Calculated properties

We ran optB88-vdW on tetragonal NbVPd2 in P4/mmm and found that its average volume per atom is 15.3 A^3/atom.
We ran B3PW91 on rhombohedral Ba3Sc4O9 in R-3m and found that its theoretical E_gap is 5.32 eV.
We ran PBEsol on SrCa5O6 in C2/m (remark: without LO-TO splitting) and found that its top zone-centre optical mode is 468 1/cm.
We ran mBEEF on cubic CdRh2Sn in Fm-3m and found that its electronic DOS in a window of about ±0.2 eV centered on the Fermi energy is 0.632 states/eV per atom and its average Fermi velocity is 3.728 10⁵ m/s.
When tetragonal PbTiO3 (+1.5% shear strain between [001] and [100]) is calculated with DD-RSH-CAM (remark: doubtful: differences from other cells or methods may come from unequal k-meshes, smearings or other settings), the theoretical direct band gap is 4.438 eV.
We ran PBE0 on tetragonal MgAu2SiTe4 in I-42m and found that its average volume per atom is 30.4 A^3/atom.
When NO2 in Im-3 (at 3 GPa) is calculated with rVV10, the theoretical E_gap is 2.55 eV.
We ran PBEsol on cubic VFeCoAl in F-43m and found that its lowest ω_opt(Γ) (< 0 if imaginary) is 238.4 1/cm.